Relaxed structures from a DFT study of Cd on Ga's site at the threading edge (a-type) dislocation in GaN (P63mc)

They can include metastable forms and reference structures, such as a clean host or a free molecule. Learned potentials proposed many of the starting structures, and made any amorphous part.

The defect in the dipole's cell (CdGa339N340, charge -1), relaxed in r2SCAN:
680
Lattice="27.1075 0 -0.0001 1.6682 27.6389 -0.0003 0 0 10.3674" pbc="T T T"
Ga 19.417 0.201 0.002
Ga 22.769 0.176 0
Ga 26.169 0.323 0.003
Ga 16.01 0.383 0.004
Ga 2.478 0.517 0.003
Ga 12.624 0.566 0.002
Ga 5.881 0.688 0.003
Ga 9.244 0.712 0.002
Ga 21.111 2.898 0
Ga 24.427 2.928 0
Ga 17.794 2.97 -0.001
Ga 0.688 3.065 0.001
Ga 14.43 3.136 -0.001
Ga 4.107 3.266 0.002
Ga 7.57 3.466 0.002
Ga 24.297 8.393 -0.001
Ga 27.412 8.494 0.001
Ga 3.346 8.7 0.002
Ga 25.787 11.216 -0.001
Ga 6.127 14.61 -0.001
Ga 9.197 14.645 -0.001
Ga 4.58 17.328 0.001
Ga 13.805 17.271 0
Ga 7.659 17.41 0.002
Ga 10.747 17.388 0.002
Ga 2.953 20.037 0.001
Ga 15.433 20.002 0.004
Cd 21.455 19.997 0.01
Ga 6.07 20.147 0.002
Ga 12.339 20.124 0.003
Ga 9.209 20.176 0.003
Ga 24.792 22.401 0.012
Ga 17.286 22.667 0.003
Ga 28.152 22.664 -0.001
Ga 4.333 22.826 0
Ga 14.063 22.821 0
Ga 7.591 22.907 0.001
Ga 10.831 22.904 0.001
Ga 22.75 25.035 0.009
Ga 26.214 25.205 0.005
Ga 19.24 25.29 0.012
Ga 2.529 25.417 0.002
Ga 15.873 25.445 0.001
Ga 5.899 25.575 0.002
Ga 9.223 25.637 0.002
Ga 12.534 25.59 0.001
Ga 20.341 22.635 0.086
N 21.163 8.388 1.948
N 24.299 8.395 1.948
N 18.04 8.471 1.948
N 27.415 8.501 1.948
N 14.957 8.631 1.946
N 3.35 8.717 1.943
N 11.949 8.846 1.934
N 6.186 9.126 1.901
N 9.135 9.22 1.887
N 19.661 11.219 1.939
N 22.721 11.159 1.937
N 25.78 11.228 1.938
N 1.679 11.436 1.939
N 16.641 11.394 1.942
N 13.647 11.591 1.938
N 4.61 11.757 1.928
N 7.647 11.929 1.922
N 10.71 11.856 1.923
N 24.242 13.943 1.924
N 21.209 13.951 1.924
N 18.231 14.164 1.936
N 27.232 14.153 1.932
N 3.084 14.445 1.935
N 15.237 14.353 1.938
N 6.116 14.626 1.935
N 12.253 14.558 1.936
N 9.199 14.66 1.935
N 22.737 16.634 1.888
N 25.703 16.842 1.914
N 19.824 16.947 1.93
N 16.82 17.116 1.934
N 1.543 17.157 1.935
N 4.575 17.342 1.94
N 13.811 17.289 1.941
N 7.658 17.419 1.942
N 10.751 17.4 1.942
N 24.16 19.472 1.866
N 18.498 19.856 1.928
N 27.027 19.86 1.93
N 2.963 20.046 1.942
N 15.443 20.015 1.946
N 6.074 20.15 1.947
N 12.343 20.13 1.948
N 9.212 20.178 1.948
N 20.464 22.545 1.907
N 22.764 0.148 1.97
N 19.416 0.176 1.971
N 26.165 0.286 1.967
N 16.009 0.357 1.966
N 2.475 0.482 1.967
N 12.623 0.538 1.967
N 5.879 0.666 1.971
N 9.241 0.693 1.972
N 17.794 2.948 1.964
N 21.111 2.88 1.963
N 24.425 2.904 1.964
N 0.687 3.033 1.966
N 14.427 3.111 1.964
N 4.105 3.232 1.97
N 11.023 3.306 1.969
N 7.568 3.456 1.983
N 19.507 5.642 1.958
N 22.758 5.614 1.958
N 16.24 5.745 1.96
N 26.029 5.668 1.96
N 2.244 5.815 1.965
N 12.924 5.922 1.963
N 5.658 6.085 1.977
N 9.509 6.198 1.973
N 24.757 22.369 1.967
N 28.148 22.647 1.955
N 17.291 22.659 1.955
N 4.334 22.812 1.955
N 14.058 22.813 1.954
N 7.591 22.896 1.956
N 10.828 22.895 1.956
N 22.733 25.005 1.981
N 26.209 25.165 1.97
N 19.246 25.26 1.971
N 2.53 25.385 1.963
N 15.869 25.422 1.962
N 5.899 25.552 1.963
N 9.221 25.62 1.964
N 12.531 25.572 1.963
N 21.537 19.853 2.228
Ga 22.726 18.408 2.543
Ga 19.442 2.028 2.593
Ga 22.767 2.003 2.593
Ga 26.133 2.126 2.595
Ga 16.073 2.19 2.594
Ga 2.433 2.317 2.598
Ga 12.686 2.378 2.596
Ga 5.867 2.519 2.601
Ga 9.272 2.551 2.599
Ga 21.125 4.724 2.593
Ga 24.402 4.747 2.593
Ga 17.85 4.793 2.592
Ga 0.613 4.868 2.595
Ga 14.537 4.946 2.592
Ga 4 5.064 2.602
Ga 11.149 5.146 2.596
Ga 7.541 5.314 2.638
Ga 19.577 7.485 2.593
Ga 22.734 7.456 2.593
Ga 25.891 7.507 2.595
Ga 1.911 7.639 2.597
Ga 16.442 7.586 2.593
Ga 13.356 7.742 2.593
Ga 4.949 7.853 2.601
Ga 10.366 7.948 2.593
Ga 21.176 10.226 2.591
Ga 24.269 10.232 2.592
Ga 18.102 10.314 2.592
Ga 27.343 10.339 2.594
Ga 15.077 10.479 2.591
Ga 3.249 10.557 2.593
Ga 12.085 10.683 2.588
Ga 6.17 10.927 2.593
Ga 9.166 10.999 2.589
Ga 22.724 12.987 2.585
Ga 19.668 13.053 2.586
Ga 25.788 13.057 2.587
Ga 16.678 13.244 2.586
Ga 1.684 13.275 2.589
Ga 13.684 13.435 2.588
Ga 4.645 13.574 2.592
Ga 7.665 13.727 2.593
Ga 10.704 13.663 2.592
Ga 21.203 15.771 2.571
Ga 24.266 15.758 2.57
Ga 18.269 16.021 2.572
Ga 27.254 15.984 2.583
Ga 15.269 16.198 2.587
Ga 3.106 16.275 2.59
Ga 6.134 16.444 2.593
Ga 12.256 16.383 2.591
Ga 9.201 16.477 2.593
Ga 25.677 18.658 2.571
Ga 19.973 18.822 2.588
Ga 1.49 18.993 2.589
Ga 16.931 18.956 2.581
Ga 13.866 19.122 2.59
Ga 4.542 19.17 2.592
Ga 7.649 19.246 2.593
Ga 10.767 19.228 2.592
Ga 23.321 21.037 2.646
Ga 26.559 21.641 2.576
Ga 18.9 21.657 2.561
Ga 15.638 21.84 2.583
Ga 2.735 21.862 2.584
Ga 5.984 21.977 2.589
Ga 9.21 22.009 2.59
Ga 12.424 21.96 2.589
Ga 20.922 24.244 2.584
Ga 24.521 24.199 2.592
Ga 17.512 24.48 2.58
Ga 27.979 24.464 2.589
Ga 4.251 24.64 2.59
Ga 14.166 24.644 2.588
Ga 7.574 24.73 2.591
Ga 10.866 24.731 2.591
Ga 22.75 26.885 2.592
Ga 26.159 27.008 2.592
Ga 19.337 27.077 2.593
Ga 2.475 27.215 2.594
Ga 15.945 27.254 2.592
Ga 5.878 27.391 2.594
Ga 12.571 27.415 2.593
Ga 9.232 27.465 2.594
Ga 7.688 8.43 2.721
N 19.579 7.48 4.54
N 22.734 7.454 4.541
N 25.888 7.506 4.54
N 1.9 7.633 4.536
N 16.452 7.576 4.538
N 13.38 7.724 4.532
N 4.925 7.831 4.53
N 10.408 7.918 4.52
N 7.7 8.139 4.519
N 21.174 10.21 4.533
N 24.275 10.218 4.533
N 18.094 10.291 4.533
N 27.355 10.321 4.533
N 3.264 10.536 4.532
N 15.069 10.451 4.533
N 12.079 10.661 4.527
N 6.191 10.879 4.513
N 9.156 10.959 4.504
N 19.652 13.02 4.524
N 22.729 12.962 4.522
N 25.81 13.031 4.523
N 16.651 13.203 4.528
N 1.708 13.253 4.529
N 13.665 13.408 4.531
N 4.667 13.547 4.525
N 10.69 13.639 4.523
N 7.67 13.704 4.521
N 21.194 15.721 4.501
N 24.292 15.718 4.498
N 18.214 15.946 4.512
N 27.273 15.965 4.52
N 15.245 16.17 4.531
N 3.124 16.252 4.529
N 6.143 16.427 4.531
N 12.24 16.363 4.532
N 9.197 16.462 4.531
N 22.77 18.341 4.475
N 25.678 18.649 4.498
N 19.83 18.652 4.516
N 16.898 18.931 4.526
N 1.496 18.973 4.531
N 13.852 19.109 4.537
N 4.546 19.159 4.537
N 7.648 19.24 4.539
N 10.761 19.22 4.539
N 23.422 21.219 4.542
N 18.884 21.642 4.53
N 26.6 21.665 4.541
N 15.643 21.84 4.545
N 2.747 21.872 4.545
N 5.988 21.985 4.547
N 9.212 22.014 4.547
N 12.426 21.964 4.547
N 19.44 2.05 4.558
N 22.77 2.029 4.558
N 16.076 2.213 4.556
N 26.138 2.162 4.556
N 2.437 2.354 4.56
N 12.686 2.405 4.56
N 5.871 2.544 4.57
N 9.271 2.572 4.569
N 21.126 4.737 4.551
N 17.853 4.805 4.551
N 24.403 4.764 4.551
N 0.612 4.893 4.553
N 14.546 4.961 4.551
N 4 5.093 4.563
N 11.156 5.168 4.56
N 7.555 5.326 4.594
N 20.945 24.277 4.554
N 24.542 24.272 4.565
N 17.515 24.503 4.553
N 27.987 24.504 4.555
N 4.255 24.667 4.554
N 7.576 24.749 4.554
N 10.867 24.747 4.553
N 14.167 24.663 4.553
N 22.752 26.912 4.567
N 19.344 27.1 4.56
N 26.169 27.056 4.559
N 2.481 27.256 4.557
N 15.945 27.282 4.557
N 5.883 27.421 4.56
N 12.57 27.438 4.559
N 9.234 27.487 4.56
Ga 24.101 19.52 5.137
Ga 24.798 22.4 5.144
Ga 19.418 0.197 5.186
Ga 22.769 0.175 5.184
Ga 26.169 0.323 5.185
Ga 16.014 0.377 5.188
Ga 2.478 0.517 5.186
Ga 12.626 0.564 5.186
Ga 5.882 0.688 5.186
Ga 9.244 0.711 5.186
Ga 21.111 2.898 5.183
Ga 24.427 2.928 5.184
Ga 17.794 2.969 5.183
Ga 0.688 3.065 5.185
Ga 14.431 3.134 5.183
Ga 4.107 3.266 5.185
Ga 11.025 3.338 5.182
Ga 7.57 3.466 5.185
Ga 19.508 5.65 5.181
Ga 22.757 5.625 5.182
Ga 26.025 5.682 5.181
Ga 2.238 5.831 5.179
Ga 16.247 5.753 5.178
Ga 12.933 5.929 5.172
Ga 5.66 6.107 5.175
Ga 9.501 6.235 5.168
Ga 21.163 8.385 5.182
Ga 24.297 8.393 5.183
Ga 18.042 8.462 5.182
Ga 27.412 8.494 5.185
Ga 14.964 8.613 5.181
Ga 3.346 8.7 5.186
Ga 11.963 8.823 5.179
Ga 6.225 9.071 5.17
Ga 9.118 9.167 5.16
Ga 22.722 11.15 5.182
Ga 19.655 11.204 5.182
Ga 25.788 11.217 5.183
Ga 1.689 11.421 5.182
Ga 16.632 11.369 5.18
Ga 13.643 11.569 5.18
Ga 4.634 11.73 5.179
Ga 10.697 11.83 5.177
Ga 7.653 11.905 5.178
Ga 21.203 13.93 5.177
Ga 24.253 13.929 5.178
Ga 18.209 14.121 5.177
Ga 27.244 14.142 5.178
Ga 15.226 14.329 5.179
Ga 3.102 14.424 5.181
Ga 12.241 14.537 5.182
Ga 6.127 14.61 5.183
Ga 9.196 14.645 5.182
Ga 22.747 16.595 5.172
Ga 19.775 16.826 5.177
Ga 25.696 16.842 5.168
Ga 1.549 17.137 5.179
Ga 16.814 17.087 5.179
Ga 4.58 17.328 5.185
Ga 13.803 17.271 5.184
Ga 7.659 17.41 5.185
Ga 10.746 17.388 5.185
Ga 18.49 19.813 5.191
Ga 26.998 19.844 5.175
Ga 2.95 20.037 5.184
Ga 15.445 19.997 5.184
Ga 6.069 20.147 5.186
Ga 12.344 20.123 5.186
Ga 9.21 20.175 5.186
Ga 17.309 22.664 5.184
Ga 28.154 22.663 5.171
Ga 4.334 22.826 5.182
Ga 14.071 22.818 5.184
Ga 7.592 22.906 5.184
Ga 10.834 22.903 5.184
Ga 22.757 25.029 5.193
Ga 26.215 25.207 5.185
Ga 19.252 25.268 5.194
Ga 2.53 25.417 5.185
Ga 15.877 25.44 5.185
Ga 5.9 25.574 5.185
Ga 9.224 25.637 5.185
Ga 12.536 25.588 5.184
Ga 21.407 19.344 5.274
Ga 20.421 22.568 5.291
N 24.149 19.488 7.049
N 16.011 0.353 7.15
N 17.795 2.947 7.148
N 21.111 2.879 7.147
N 24.425 2.904 7.148
N 0.689 3.035 7.149
N 14.428 3.109 7.148
N 19.506 5.641 7.142
N 22.758 5.613 7.142
N 16.241 5.744 7.143
N 26.029 5.668 7.144
N 2.245 5.816 7.149
N 12.924 5.92 7.146
N 21.163 8.386 7.132
N 24.299 8.394 7.132
N 18.039 8.468 7.132
N 27.415 8.501 7.131
N 14.955 8.628 7.13
N 3.35 8.717 7.127
N 11.948 8.845 7.118
N 6.185 9.126 7.084
N 9.135 9.22 7.071
N 19.66 11.214 7.122
N 22.722 11.156 7.121
N 25.78 11.227 7.122
N 1.678 11.437 7.123
N 16.637 11.385 7.125
N 13.646 11.589 7.122
N 4.61 11.757 7.112
N 7.647 11.928 7.105
N 10.709 11.856 7.107
N 21.208 13.942 7.107
N 24.243 13.942 7.107
N 18.217 14.141 7.118
N 27.231 14.154 7.115
N 15.233 14.349 7.122
N 3.083 14.445 7.119
N 6.116 14.625 7.119
N 12.251 14.557 7.12
N 9.198 14.659 7.118
N 22.737 16.62 7.076
N 25.696 16.845 7.097
N 19.784 16.866 7.102
N 16.813 17.109 7.121
N 1.541 17.156 7.119
N 4.574 17.341 7.124
N 13.805 17.289 7.125
N 7.657 17.419 7.126
N 10.748 17.4 7.126
N 21.406 19.602 7.098
N 18.457 19.852 7.111
N 27.027 19.862 7.112
N 2.963 20.046 7.125
N 15.428 20.014 7.125
N 12.337 20.13 7.13
N 6.073 20.15 7.13
N 9.209 20.178 7.132
N 24.869 22.424 7.12
N 20.505 22.497 7.123
N 17.294 22.657 7.134
N 28.18 22.659 7.132
N 4.344 22.815 7.137
N 14.058 22.813 7.138
N 7.594 22.897 7.139
N 10.829 22.896 7.139
N 2.536 25.39 7.146
N 15.871 25.42 7.146
N 5.901 25.553 7.147
N 9.222 25.62 7.148
N 12.532 25.572 7.146
N 22.766 0.149 7.154
N 19.417 0.173 7.155
N 26.169 0.292 7.15
N 2.478 0.485 7.15
N 12.624 0.537 7.15
N 5.88 0.667 7.155
N 9.241 0.693 7.155
N 4.106 3.233 7.154
N 11.023 3.305 7.153
N 7.568 3.456 7.166
N 5.658 6.086 7.161
N 9.509 6.197 7.156
N 22.746 24.999 7.166
N 19.25 25.248 7.152
N 26.223 25.181 7.153
Ga 18.897 21.645 7.736
Ga 19.442 2.026 7.777
Ga 22.767 2.003 7.776
Ga 26.135 2.13 7.778
Ga 16.074 2.187 7.777
Ga 2.434 2.319 7.782
Ga 12.686 2.377 7.779
Ga 5.868 2.519 7.785
Ga 9.272 2.551 7.783
Ga 21.125 4.723 7.776
Ga 24.402 4.747 7.777
Ga 17.85 4.792 7.776
Ga 0.614 4.869 7.779
Ga 14.538 4.945 7.775
Ga 4.001 5.064 7.785
Ga 11.149 5.145 7.78
Ga 7.542 5.314 7.822
Ga 19.577 7.484 7.777
Ga 22.734 7.455 7.777
Ga 25.892 7.507 7.778
Ga 1.911 7.64 7.781
Ga 16.442 7.584 7.777
Ga 13.355 7.741 7.777
Ga 4.949 7.853 7.784
Ga 10.366 7.947 7.777
Ga 21.176 10.224 7.775
Ga 24.27 10.231 7.776
Ga 18.101 10.31 7.776
Ga 27.343 10.339 7.777
Ga 15.074 10.474 7.776
Ga 3.249 10.558 7.776
Ga 12.084 10.682 7.772
Ga 6.17 10.927 7.777
Ga 9.165 10.998 7.772
Ga 19.665 13.047 7.772
Ga 22.725 12.984 7.769
Ga 25.787 13.056 7.772
Ga 16.668 13.232 7.773
Ga 1.683 13.276 7.772
Ga 13.68 13.433 7.772
Ga 4.644 13.574 7.776
Ga 7.664 13.726 7.776
Ga 10.702 13.663 7.776
Ga 21.202 15.76 7.767
Ga 24.262 15.755 7.77
Ga 18.243 15.985 7.778
Ga 27.251 15.986 7.767
Ga 15.26 16.194 7.771
Ga 3.104 16.275 7.775
Ga 6.132 16.444 7.777
Ga 12.252 16.382 7.776
Ga 9.199 16.477 7.777
Ga 22.72 18.412 7.751
Ga 19.879 18.725 7.768
Ga 25.677 18.656 7.757
Ga 1.492 18.992 7.773
Ga 16.904 18.952 7.774
Ga 13.856 19.122 7.774
Ga 4.542 19.169 7.776
Ga 7.648 19.246 7.776
Ga 10.764 19.228 7.776
Ga 23.623 21.125 7.814
Ga 26.631 21.656 7.767
Ga 15.639 21.838 7.762
Ga 2.753 21.865 7.77
Ga 5.989 21.978 7.773
Ga 9.212 22.009 7.774
Ga 12.424 21.96 7.772
Ga 20.924 24.226 7.759
Ga 24.548 24.23 7.78
Ga 17.513 24.477 7.764
Ga 27.99 24.474 7.773
Ga 4.255 24.642 7.774
Ga 14.166 24.644 7.771
Ga 7.575 24.731 7.775
Ga 10.866 24.731 7.775
Ga 22.751 26.883 7.775
Ga 26.166 27.019 7.777
Ga 19.339 27.069 7.772
Ga 2.478 27.219 7.778
Ga 15.945 27.253 7.775
Ga 5.879 27.392 7.778
Ga 12.571 27.415 7.776
Ga 9.233 27.465 7.778
Ga 7.687 8.43 7.905
N 22.773 18.347 9.621
N 22.771 2.029 9.742
N 19.44 2.052 9.742
N 16.075 2.217 9.739
N 26.138 2.162 9.741
N 2.437 2.354 9.744
N 12.685 2.407 9.744
N 21.126 4.737 9.734
N 17.853 4.806 9.734
N 24.403 4.765 9.735
N 0.611 4.893 9.737
N 14.545 4.963 9.735
N 4 5.093 9.747
N 11.155 5.169 9.744
N 19.579 7.48 9.724
N 22.733 7.454 9.724
N 25.888 7.506 9.724
N 1.9 7.632 9.72
N 16.452 7.577 9.722
N 13.381 7.726 9.716
N 4.925 7.831 9.713
N 10.409 7.918 9.704
N 7.701 8.139 9.703
N 21.174 10.21 9.717
N 24.275 10.217 9.717
N 18.095 10.292 9.717
N 27.355 10.321 9.717
N 3.265 10.536 9.716
N 15.07 10.453 9.718
N 12.079 10.661 9.711
N 6.191 10.879 9.697
N 9.156 10.96 9.688
N 19.654 13.022 9.708
N 22.727 12.962 9.706
N 25.809 13.03 9.708
N 16.656 13.207 9.715
N 1.708 13.251 9.712
N 13.666 13.409 9.715
N 4.667 13.547 9.709
N 10.69 13.64 9.707
N 7.67 13.704 9.705
N 21.19 15.726 9.692
N 24.287 15.714 9.693
N 18.234 15.958 9.717
N 27.277 15.961 9.703
N 15.246 16.17 9.715
N 3.125 16.252 9.713
N 6.143 16.427 9.715
N 12.24 16.363 9.716
N 9.197 16.462 9.715
N 25.708 18.639 9.676
N 19.809 18.672 9.661
N 16.872 18.935 9.717
N 1.503 18.975 9.714
N 13.843 19.11 9.722
N 4.548 19.159 9.72
N 7.648 19.239 9.722
N 10.758 19.22 9.723
N 23.463 21.201 9.682
N 18.847 21.651 9.703
N 26.597 21.667 9.733
N 15.629 21.843 9.726
N 2.746 21.873 9.731
N 5.987 21.985 9.731
N 9.21 22.015 9.731
N 12.421 21.965 9.73
N 20.933 24.308 9.726
N 17.51 24.508 9.738
N 27.987 24.503 9.739
N 4.255 24.667 9.737
N 7.576 24.75 9.737
N 10.865 24.748 9.737
N 14.164 24.665 9.737
N 22.752 26.916 9.75
N 19.339 27.112 9.74
N 26.168 27.055 9.744
N 2.481 27.256 9.741
N 15.943 27.286 9.74
N 5.883 27.421 9.743
N 12.569 27.44 9.743
N 9.234 27.488 9.744
N 5.871 2.545 9.753
N 9.271 2.573 9.753
N 7.555 5.326 9.778
N 24.538 24.266 9.753
Ga 9.118 9.167 10.344
Ga 22.733 16.645 10.332
Ga 24.106 19.45 10.326
Ga 11.025 3.339 10.366
Ga 22.757 5.625 10.366
Ga 19.508 5.651 10.365
Ga 26.025 5.682 10.365
Ga 2.238 5.83 10.363
Ga 16.246 5.754 10.362
Ga 12.933 5.93 10.356
Ga 5.66 6.107 10.358
Ga 9.501 6.236 10.351
Ga 21.163 8.385 10.366
Ga 18.042 8.463 10.366
Ga 14.965 8.614 10.365
Ga 11.964 8.824 10.363
Ga 6.226 9.071 10.354
Ga 19.656 11.207 10.365
Ga 22.721 11.151 10.365
Ga 1.69 11.42 10.366
Ga 16.634 11.372 10.365
Ga 13.643 11.569 10.364
Ga 4.634 11.73 10.363
Ga 10.698 11.83 10.361
Ga 7.653 11.905 10.362
Ga 21.204 13.94 10.359
Ga 24.249 13.93 10.361
Ga 18.218 14.134 10.362
Ga 27.244 14.139 10.361
Ga 15.228 14.33 10.363
Ga 3.102 14.424 10.365
Ga 12.242 14.537 10.366
Ga 25.697 16.833 10.35
Ga 19.812 16.905 10.352
Ga 1.548 17.138 10.362
Ga 16.82 17.089 10.358
Ga 18.49 19.797 10.359
Ga 27.005 19.843 10.364
